First-principles data

According to ωB97X-D3(BJ), gaseous SnF(NH2)3⁺ (doublet, cation of: triamidofluorotin) has a ∠(N–Sn–N)_max of 126 °.
At the ωB97X-D3(BJ) level, gaseous Sn(iPr)(NMe2)3 (name: tris(dimethylamido)(isopropyl)tin) shows a ∠(N–Sn–N)_max of 116 °.
According to ωB97X-D3(BJ), gaseous SnCl(NH2)3⁺ (doublet, cation of: triamidochlorotin) has a ∠(N–Sn–N)_max of 124 °.
At the ωB97X-D3(BJ) level, gaseous SnH(NH2)3⁺ (doublet, cation of: triamidohydridotin) shows a ∠(N–Sn–N)_max of 116 °.